DFT results

Within r²SCAN+U, the cesium chromium fluoride Cs₃CrF₅ in No. 127 is found to have a calculated least direct gap of 3.21 eV.
Within r2SCAN, the lutetium platinum arsenide LuPtAs in No. 194 is found to have a shear modulus of 36 GPa and a Young's modulus of 100 GPa.
Within r²SCAN+D4, (HClO)₂(Cl₂) in No. 14 is found to have a density of 1.85 g/cm³ and an energy above competing phases of 136 meV/atom.
the lanthanum nickel silicide LaNi₂Si₂ in No. 139 was studied in PBE, where its formation energy equals -0.78 eV per atom.
Mn2Fe2PdZn in P4/nmm was studied in r2SCAN, where its volume equals 13.6 Å³ per atom.
the cesium rhenium hydride CsReH₈ in No. 12 was studied in r2SCAN, where its calculated band gap equals 2.78 eV.
Within r²SCAN+rVV10, W₃TeSe₅ in No. 36 is found to have a magnetic moment of 0.00 μB per atom.
Within r2SCAN, the barium magnesium oxide Ba₄MgO₅ in No. 36 is found to have a formation energy of -2.73 eV per atom.
Within r²SCAN+U+rVV10, Mn₃Si₂O₅(OH)₄ in No. 157 is found to have a volume of 10.4 Å³ per atom.
Within r2SCAN, CaGe in Cmcm is found to have a volume of 24.6 Å³ per atom.
α-TiNI in Pmmn was studied in r²SCAN+rVV10, where its exfoliation energy equals 17.2 meV/Å², its depth of a free layer's highest filled level below the vacuum's equals 5.57 eV, its net moment of a free layer equals 0 μB per nm², its calculated excess of a free layer's least direct gap over its band gap equals 0.00 eV and its calculated excess of a free layer's band gap over the crystal's equals 0.10 eV.
Within r2SCAN, TlFe(SO4)2 in R-3 is found to have a formation energy of -1.50 eV per atom.